Calculated properties

| compound | space group | method | remark | formation energy [eV/atom] |
|---|---|---|---|---|
| Al4 Cu1 Ni1 Ru2 | I4mm | SevenNet-0 (machine-learned potential) | - | -0.6 |
| Co1 Ir2 Rh1 Y2 | C2/m | r2SCAN | - | -0.7 |
| BaPtGaSn2 | I4mm | HSE06 | - | -0.8 |
| Ag2BiInS4 | Pmn21 | PET-MAD-S 1.6 (machine-learned potential) | - | -0.4 |
| La1 Mn1 P2 Ru1 | I-4m2 | MACE-MPA-0 (machine-learned potential) | doubtful: it relaxed to a cell whose proportions differ from the given one's by over 8% | -1.0 |
| michenerite (PdBiTe) | - | optB88-vdW | - | -0.3 |
| Ag7 Au4 In4 Ni1 | P-43m | r2SCAN | - | -0.1 |
| Ag1 Ca2 | P-62m | GAM | doubtful: it includes the strain energy of another functional's geometry | -0.1 |
| Rh1 Sb2 Ti5 | I4/mcm | vdW-DF3-opt2 | doubtful: it includes the strain energy of another functional's geometry | -0.5 |
| Ga1 Ni2 Y2 | Immm | LDA | doubtful: it includes the strain energy of another functional's geometry | -0.6 |
| Mg2 Pt3 Ta1 | P4/mmm | r²SCAN+SOC | - | -0.8 |
| HfNb3Ag4Ge8 | I4mm | HSE06 | doubtful: it includes the strain energy of another functional's geometry | -0.2 |
| Cs1 Se1 Te1 Ti1 | Cc | r2SCAN | - | -1.3 |
| Cd4 Mg2 S1 Se5 | P1 | PBEsol | - | -0.8 |
| Al1 Se1 Zr3 | Cmcm | HSE06 | - | -0.8 |
| Cl8 K1 Pb1 Rb2 Sn1 | P-1 | r2SCAN | - | -1.6 |